{"formula": "interstitial O in amorphous InGaZnO4 of low density (5.53 g/cm³)", "case": "mean over sites", "xc": "r²SCAN", "remark": "a learned potential made the glass; not checked against measurements, and a related check on crystals missed; the RPA puts such levels lower in energy", "(0/−2) thermodynamic transition level below the conduction band edge [eV]": 0.93}